Computed values

an adlayer of Me-amd on Co(0001), 0.85 nm² cell, Me-amd: N,N'-dimethylacetamidinate | r2SCAN+rVV10//rev-vdW-DF2 (remark: not checked against measurements; a forced packing, past saturation) | mean formation energy per adsorbate (4.7 per nm², against CH4(g), NH3(g) and H2(g)): 4.70 eV
H-terminated 4H-SiC(0001), reaction SiH4(g) + H* → SiH3* + H2(g) (exchange with a surface group; the molecule's Si atom gives one of its own H atoms to the leaving group, and takes the surface's) at a surface Si atom, A = 0.98 nm² per surface cell | RPBE//r2SCAN+rVV10 (remark: not checked against measurements) | adsorption energy before reaction (negative if bound): 0.06 eV | reaction energy (from the separated reactants to the separated products): 2.18 eV | reaction energy (from the separated reactants to the adsorbed products, before desorption): 2.19 eV | desorption energy of the gaseous product: -0.01 eV
silicon-rich hydrogenated amorphous silicon nitride (SiN:H) with 13% H (modelled as Si52N56H16), reaction Si-H + HF → Si-F + H2 of one molecule with one Si-H bond, at one 1.49 Å bond picked for a low product, with the attacked Si bonded to 1 H and 3 N, and the leaving H to 1 Si, with the molecule beside it, before it reacts | r2SCAN+rVV10 (remark: the glass is a bond-switching model) | distance from the attacked Si to the leaving H: 1.47 Å | distance from the attacked Si to the molecule's F: 3.20 Å | distance from the molecule's F to the transferred H: 1.01 Å | distance from the leaving H to the transferred H: 2.83 Å
adsorbate-free wurtzite ZnO(10-10), reaction Zn* + 2 HCl(g) + 2 NH3(g) → Zn vacancy holding 2 H + ZnCl2(NH3)2(g) at a top Zn atom (originally bonded to 3 O), surface area of 1.34 nm² per cell | r2SCAN+rVV10 (remark: not checked against measurements) | overall reaction energy per atom removed: -2.99 eV
monoclinic β-Ga2O3 (C2/m) with 4.17% of the Ga atoms replaced by Ta (1.6×10²¹ cm⁻³), neutral dopant in a periodic supercell, site coordinated by 6 O, undoped r2SCAN lattice parameters, without SOC | r2SCAN meta-GGA (remark: the same calculation in HSE06 missed its lab check) | theoretical change in the band gap (undoped host with as many electrons in jellium): -0.020 eV | rise of the absorption edge (undoped host with as many electrons in jellium): 1.356 eV | optical effective mass (undoped host with as many electrons in jellium): 0.483 m_e | unscreened plasma energy (undoped host with as many electrons in jellium): 2.13 eV
the gas-phase oxidative addition Co(CO)2(NO) + NH3 → CoH(NH2)(CO)2(NO) | ωB97X-D3(BJ) (remark: spin-contaminated) | Hirshfeld charge on the Co in the first reactant: 0.10 e
amorphous Si3N4 surface with 4.3 NH2 nm⁻² and 4.3 NH nm⁻², GeH4 adsorbed, 1.16 nm² slab cell, gas phase at 10 Pa | transition-state theory on ωB97M-V//r2SCAN+rVV10 (remark: not checked against measurements; one patch of a glass that a learned potential made; the slab has a lower form) | log10 of the equilibrium fractional coverage by the intact molecule, ignoring reactions (250 °C): -7.5
tetragonal (P42/nmc) HfO2 with Ca on 3.12% of the cation sites and compensating vacancies on 1.56% of the O sites, clamped to the polar phase's (111) plane at -3% biaxial strain, in its own lowest orientation, one quasi-random Hf31CaO63 cell | DFT-LDA (remark: not checked against measurements; the tetragonal cell is distorted, and is tetragonal only on average) | shortest edge of the pseudocubic cell: 5.066 Å | middle edge of the pseudocubic cell: 5.069 Å | longest edge of the pseudocubic cell: 5.187 Å
otherwise clean Si(111)-2×2 with adatoms, reaction CH3* + H* → CH4(g) (recombinative desorption) at an adatom and the nearest rest atom (Si-CH3 and Ge-H), 1.54 nm² cell | RPBE//r2SCAN+rVV10 (remark: not checked against measurements) | reaction energy (to the separated products): 0.59 eV | reaction energy (to the adsorbed products, before desorption): 0.63 eV | desorption energy of the gaseous product: -0.04 eV
a-GaZnO (Ga:Zn = 5:1), Ga atom (with a share of the trapped electrons; neighbours O at 1.86, 1.90 and 1.97 Å; nearest metal Zn at 2.46 Å; 3.35 Å from the defect) at interstitial H (charge -1; as a hydroxyl; nearest metals Ga at 2.3 Å, Zn at 2.8 Å, Ga at 3.0 Å, Ga at 3.1 Å and Ga at 3.1 Å) | LAK ΔSCF on r2SCAN geometries (remark: not checked against measurements; a learned potential made the glass; metals trap two of the electrons, and in HSE06 such forms are almost never as stable as charge +1; without the cell's charged background, about 0.2 eV higher per unit of positive charge) | core-level Ga 2p binding-energy shift (relative to its element's mean in the defect-free film): -0.87 eV
amorphous InGaZnO4, O atom (neighbours Ga at 1.83 Å (which has 4 O), Zn at 2.00 Å (4 O), In at 2.05 Å (4 O)), 1 eV broadening applied, energies calibrated with the experimental ZnO peak, for defect-free quenched realization 7 after reorganising to a lower-energy structure | r2SCAN with a full core hole (remark: not checked against measurements; a learned potential made the glass) | peak cross-section of the O K-edge absorption (1st of 3 peaks): 0.95 Mb | peak cross-section of the O K-edge absorption (2nd of 3 peaks): 1.02 Mb | peak cross-section of the O K-edge absorption (3rd of 3 peaks): 0.40 Mb
isolated slab with 6 metal-atom layers built from bulk P42/nmc Hf0.5Zr0.5O2 in the (110) orientation, indexing cell: 3.6 × 3.6 × 5.2 Å, cation order: alternating Hf/Zr planes, NH3 coverage: 2 per 26 Å² cell on each face | one-shot HSE06 on r2SCAN+rVV10 orbitals and geometries (remark: not checked against measurements; it may have no barrier to the lower form; sensitive to the arrangement of H; only metastable; the k-mesh can miss a band edge) | electron affinity (from the bulk band edge, mean of both faces): 0.25 eV